DFT results

We ran r2SCAN on YSc4N5 in Immm (+1.6% biaxial strain in the (001) plane, other dimensions held) and found that its E(ε) − E(0) is 8.952 meV/atom and its average in-plane normal stress (+ tensile, − compressive) is 7.519 GPa. When Ni2Ge in Pnma (+4.5% shear strain between [010] and [001]) is calculated with PBE, the E(ε) − E(0) is 2.540 meV/atom and the τ is 1.585 GPa. When ordered Zn0.5Hg0.5Se0.5Te0.5 in Pmm2 (under biaxial strain of +3% in the (001) plane) is calculated with PET-MAD-S 1.6+D3(BJ) (machine-learned potential), the E(ε) − E(0) is 7.706 meV/atom and the average in-plane normal stress (+ tensile, − compressive) is 1.462 GPa. When Ni8PtCoFe2 in Amm2 (-3.6% [001] uniaxial strain) is calculated with EAM (force field), the E(ε) − E(0) is 10.86 meV/atom and the uniaxial tensile stress (negative in compression) is -9.252 GPa. When V2LuYO8 in I-4m2 (biaxially strained by +3% in the (001) plane, cell otherwise fixed) is calculated with PBE, the E(ε) − E(0) is 17.61 meV/atom and the average in-plane normal stress (+ tensile, − compressive) is 6.713 GPa. When ordered CuGa0.5Al0.5Se2 in I-4 ([100] axis strained by +3%, remaining dimensions unchanged) is calculated with PET-OMAD-S (machine-learned potential), the E(ε) − E(0) is 5.246 meV/atom and the uniaxial tensile stress (negative in compression) is 2.593 GPa. When ordered Sn0.6Si0.4 in Cm (under biaxial strain of -3% in the (001) plane) is calculated with r2SCAN, the E(ε) − E(0) is 19.80 meV/atom and the average in-plane normal stress (+ tensile, − compressive) is -3.810 GPa. When Ru2CeSi2 in I4/mmm (under biaxial strain of -0.5% in the (001) plane) is calculated with PBEsol, the E(ε) − E(0) is 0.988 meV/atom and the average in-plane normal stress (+ tensile, − compressive) is -1.675 GPa. When W6Nb in Fmmm ([100] axis strained by -3%, remaining dimensions unchanged) is calculated with PET-MAD-S 1.6 (machine-learned potential), the E(ε) − E(0) is 17.74 meV/atom and the uniaxial tensile stress (negative in compression) is -11.98 GPa. We ran SevenNet-l3i5 (machine-learned potential) on In2GaPAs2 in Cm (+2% biaxial strain in the (001) plane) and found that its E(ε) − E(0) is 6.416 meV/atom and its average in-plane normal stress (+ tensile, − compressive) is 1.909 GPa. We ran Stillinger-Weber (force field) on ordered ZnS0.5Se0.5 in P3m1 (-0.75% [0001] uniaxial strain) and found that its E(ε) − E(0) is 0.419 meV/atom and its uniaxial tensile stress (negative in compression) is -0.932 GPa. When GaNbC2 in P63mc (+3% biaxial strain in the (11-20) plane) is calculated with MACE-MPA-0 (machine-learned potential) (remark: doubtful: it relaxed to a cell whose proportions differ from the given one's by over 8%), the E(ε) − E(0) is 15.29 meV/atom and the average in-plane normal stress (+ tensile, − compressive) is 6.476 GPa. When ordered In0.25Ga0.75Se0.75S0.25 in P3m1 (under biaxial strain of -1.6% in the (0001) plane) is calculated with LDA, the E(ε) − E(0) is 4.460 meV/atom and the average in-plane normal stress (+ tensile, − compressive) is -1.899 GPa. When B3NP2 in P3m1 (+0.75% [11-20] uniaxial strain) is calculated with PET-OMAD-S (machine-learned potential), the E(ε) − E(0) is 0.460 meV/atom and the uniaxial tensile stress (negative in compression) is 2.149 GPa. We ran PBEsol on ordered Al0.25In0.5Ga0.25As in P-42m ([001] axis strained by +1.6%, remaining dimensions unchanged) and found that its E(ε) − E(0) is 1.773 meV/atom and its uniaxial tensile stress (negative in compression) is 1.450 GPa. We ran MACE-MPA-0+D3(BJ) (machine-learned potential) on ordered Ga0.5Al1.5O3 in R-3 (under biaxial strain of -1% in the (0001) plane) and found that its E(ε) − E(0) is 3.253 meV/atom and its average in-plane normal stress (+ tensile, − compressive) is -5.665 GPa. When ScInGa2O6 in Cm (+2% biaxial strain in the (001) plane, other dimensions held) is calculated with SevenNet-0+D3(BJ) (machine-learned potential), the E(ε) − E(0) is 8.613 meV/atom and the average in-plane normal stress (+ tensile, − compressive) is 5.537 GPa. We ran RPBE on TiSiC2 in P3m1 (-1.2% biaxial strain in the (0001) plane) and found that its E(ε) − E(0) is 3.822 meV/atom and its average in-plane normal stress (+ tensile, − compressive) is -3.909 GPa. We ran PET-OMAD-S (machine-learned potential) on ordered MgS0.5Te0.5 in P3m1 (under biaxial strain of +2.4% in the (11-20) plane) and found that its E(ε) − E(0) is 6.111 meV/atom and its average in-plane normal stress (+ tensile, − compressive) is 1.541 GPa. We ran PBE on Al4PAs3 in Amm2 (-0.8% biaxial strain in the (001) plane) and found that its E(ε) − E(0) is 1.091 meV/atom and its average in-plane normal stress (+ tensile, − compressive) is -0.925 GPa. When BaSrHf2O6 in P4/mmm (+2% biaxial strain in the (100) plane, other dimensions held) is calculated with SevenNet-0 (machine-learned potential), the E(ε) − E(0) is 13.44 meV/atom and the average in-plane normal stress (+ tensile, − compressive) is 6.850 GPa. When LaSnAlTiO6 in F-43m (+2% uniaxial strain along [111], other dimensions held) is calculated with MACE-MPA-0+D3(BJ) (machine-learned potential), the E(ε) − E(0) is -3.016 meV/atom and the uniaxial tensile stress (negative in compression) is 2.343 GPa. We ran GFN1-xTB (tight binding) on a 2D slab of tungsten(IV) sulfide (uniaxially strained in-plane by +1.6%, normal to a shortest lattice vector) and found that its E(ε) − E(0) is 2.565 meV/atom and its in-plane uniaxial stress (+ tensile, − compressive) is 1.702 N/m. We ran PET-MAD-S 1.6 (machine-learned potential) on Y2CsCAs in P4mm (under biaxial strain of -0.5% in the (001) plane) and found that its E(ε) − E(0) is 0.560 meV/atom and its average in-plane normal stress (+ tensile, − compressive) is -0.518 GPa.